HSE06-D3(BJ)//r2SCAN+rVV10 predicts that the reaction MeOH → OMe* + H* (dissociative adsorption) on bare anatase TiO2(101) (1.16 nm² cell) (remark: r2SCAN+rVV10 missed its lab check on barriers) has an activation energy from the adsorbed state of 0.77 eV, a transition-state energy relative to the separated reactants of -0.33 eV and a ΔE‡_rev of 0.49 eV.
r²SCAN predicts that the vacancy next to lithium in an interstitial position in germanium (net spin moment: 2 μB for charge -1, 1 μB for charge -2) (remark: the spin is unsure; depends on the cell's size; less sure for a partly filled level; this method missed its lab check) has an E(−/2−) - E_VBM of 0.25 eV and an E_CBM - E(−/2−) of 0.20 eV.
r2SCAN+rVV10 gives a surface W atom (bonded to H and 10 W; level with the adsorbate-free surface's top heavy atom; one of 2 alike) beside the adsorbed product of the step AlHMe2 → AlMe2* + H* on pristine tungsten (110) substrate (adsorbate coverage of 0.88 per nm²) (remark: the product may have lower forms) a bond distance R(W–H) of 1.90 Å, a shortest W-W bond distance of 2.68 Å and a max. W-W bond distance of 3.18 Å.
r²SCAN predicts that a hafnium atom occupying a lanthanum lattice site next to an oxygen vacancy defect in hexagonal lanthanum oxide (charge +3, on the O site with 4 La at 2.37 to 2.45 Å, atom: O with 1 Hf at 2.15 Å and 4 La at 2.64 to 2.83 Å, 2.2 Å from the defect) has a ground-state Bader charge of O of -1.41 e and a change in O Bader charge relative to the perfect crystal of 0.03 e.